- Lu₂BaO₄ [#227]: r2SCAN+D3(BJ)-ATM calculated Eg^dir 3.721 eV
- InSrSiH [#156]: HSE06 calculated Eg^dir 1.675 eV
- Rb₄HCl₂Br [#10], -0.5% [100] uniaxial strain: GW (G0W0@HSE06) calculated Eg^dir 6.533 eV
- Ag₂SrBaP₂ [#164], biaxially strained by -3.6% in the (0001) plane: HSE06 calculated Eg^dir 1.008 eV, ΔE vs. the undeformed cell 35.64 meV per atom, average of the two in-plane principal stresses (tension taken as positive) -7.680 GPa
- LiK₂As [#160], in the unit cell of K₂LiP: HSE06 (remark: doubtful: it relaxed to a cell whose proportions differ from the given one's by over 8%) calculated Eg^dir 0.473 eV
- SeTe₂ [#1], biaxially strained by -0.5% in the (001) plane: LDA (remark: doubtful: the gap is so narrow that the bands may be crossed or inverted) calculated Eg^dir 0.074 eV
- Mg₂SrH₆ [#123]: HSE06 calculated Eg^dir 3.774 eV
- Cd₄Mg₂S₃Se₃ [#10]: HSE06 calculated Eg^dir 1.464 eV
- InLiS₂ [#156]: HSE06 calculated Eg^dir 3.525 eV; vs observed: InLiS2 (orthorhombic, Pna21): band gap = 3.57 eV
- Mg₅Hg₃S₅Se₃ [#156]: sX-LDA calculated Eg^dir 0.910 eV
- AuLaO₂ [#194]: TPSSh calculated Eg^dir 3.459 eV
- wurtzite SiC: DD-r2SCANH calculated Eg^dir 5.406 eV; vs observed: SiC (cubic, F-43m): smallest direct gap = 6.0 eV (300 K)
- NaH3N3C3O3Cl [R3m], -1.5% biaxial strain in the (0001) plane: HLE16 calculated Eg^dir 4.786 eV
- KHgInBr6 [P312]: TASK calculated Eg^dir 3.319 eV
- Si2GeSn [P3m1], at 1 GPa: HSE06 (remark: doubtful) calculated Eg^dir 0.330 eV
- PtNa₂ [#225]: PBEsol calculated Eg^dir 0.650 eV